{"compound": "amorphous InGaZnO_x (In/Ga/Zn molar ratio 3/1/2)", "system": "In atom (bonded to 5 O; 3.92 Å from the defect) at an O vacancy (charge 0; the missing O was bonded to 3 In; nearest metals In at 1.8 Å, In at 1.8 Å, In at 2.1 Å, Ga at 3.6 Å and Zn at 3.7 Å)", "method": "HSE06 on r2SCAN geometries", "remark": "such values missed their lab check, which had only other elements; a learned potential made the glass", "quadrupole coupling C_Q of ¹¹⁵In [MHz]": 187}
{"compound": "amorphous InGaZnO_x (In/Ga/Zn molar ratio 2/2/1)", "system": "In atom (bonded to 6 O; 3.65 Å from the defect) at interstitial H (charge -1; as a hydroxyl; nearest metals In at 2.6 Å, In at 2.6 Å, In at 2.7 Å, Ga at 2.8 Å and In at 2.8 Å)", "method": "HSE06 on r2SCAN geometries", "remark": "such values missed their lab check, which had only other elements; a learned potential made the glass; it may ionize in a larger cell; metals trap two of the electrons, and in HSE06 such forms are almost never as stable as charge +1", "quadrupole coupling C_Q of ¹¹⁵In [MHz]": 219}
{"compound": "InGaZnO4 with an amorphous structure", "system": "In atom (bonded to 5 O at 2.04 to 2.33 Å), defect-free quenched configuration #3", "method": "r2SCAN with semicore states", "remark": "such values missed their lab check, which had only other elements; a learned potential made the glass; the sign means little, as η is near 1", "quadrupole coupling C_Q of ¹¹⁵In [MHz]": 235}
{"compound": "amorphous InGaZnO_x (In/Ga/Zn molar ratio 5/1/6)", "system": "In atom (bonded to 6 O; 3.91 Å from the defect) at an O vacancy holding one H (charge +1; as H on metal; the missing O was bonded to 1 In and 3 Zn; nearest metals Zn at 1.8 Å, In at 2.1 Å, Zn at 2.4 Å, Zn at 2.4 Å and In at 3.6 Å)", "method": "r²SCAN", "remark": "such values missed their lab check, which had only other elements; a learned potential made the glass", "quadrupole coupling C_Q of ¹¹⁵In [MHz]": 168, "field-gradient asymmetry η": 0.87}